First-principles data

HSE06-D3(BJ)//r2SCAN+rVV10 run on methylated amorphous SiO2 (a model of SiOCH), with 2.8 Si-CH3 and 1.4 OH per nm², MoCl5 adsorbed on a full inhibitor layer of acetic acid (bound by AcOH + OH* → C2H3O2* + H2O; 0.7 per nm²), 1.45 nm² cell (remark: not checked against measurements; one patch of a glass that a learned potential made; the slab may have a lower form) finished: molecular ΔE_ads (negative for binding) = -0.66 eV
optB88-vdW//r2SCAN+rVV10 run on β-Si3N4(0001) with 6.0 × 10¹⁴ cm⁻² OH and 6.0 × 10¹⁴ cm⁻² NH, dicarbonyl(cyclopentadienyl)(ethyl)ruthenium adsorbed, simulation cell cross-section 1.50 nm² (remark: not checked against measurements; the slab has a lower form) finished: molecular ΔE_ads (negative for binding) = -0.82 eV